With DFT (LDA), we obtain for cadmium germanium nitride (I-42d) (-0.8% equibiaxial strain in (001)) a calculated E_g of 0.97 eV.